Σ89 (850)[001] symmetric tilt grain boundary in fcc Rh / r2SCAN (remark: this method missed its lab check) / σ_GB (grain boundary energy): 1.616 J m-2 / excess volume per unit area: 0.34 angstrom